DFT results

According to r2SCAN+U, Sr2NiPoO6 (space group C2/m) has a cell volume per atom of 13.2 Å^3/atom.
At the DFT-HSE06 level, LuY2O4F (space group C2/m) shows a cell volume per atom of 14.2 Å^3/atom.